Calculated properties

With optB88-vdW//rev-vdW-DF2, we obtain for the reaction HCl* → Cl* + H* on Rh(111) precovered with 6.0 N per nm² (1.01 nm² cell) (remark: the same calculation in rev-vdW-DF2 missed its lab check on clean surfaces' barriers; the layer rearranges into a lower form than its reference; the layer has a lower arrangement that the search missed) a reverse activation energy relative to the separately adsorbed products of 0.64 eV.
Calculations on the reaction SiBr* → Br* + Si* on Mo(110) precovered with 14.3 Si per nm² (1.12 nm² cell) with rev-vdW-DF2 (remark: this method missed its lab check on clean surfaces' barriers; the surface itself rearranges; the layer rearranges into a higher form than its reference, and a lower one may exist; a lower path, on which other bonds change too, may exist) yield a reverse activation energy relative to the separately adsorbed products of 0.84 eV.